First-principles data

Crystal	Case	Functional	Magnetic moment per atom [Bohr magnetons per atom]
V<sub>2</sub>Ga	slab model of the (110) surface, roughly 11 Å in thickness, outermost Ga sites occupied by Ge	PBEsol	0.18
MgFe<sub>6</sub>Ge<sub>4</sub>	slab model of the (0001) surface, approximately 13 Å thick, indexed in the unit cell of the ordered structure	PBEsol	0.89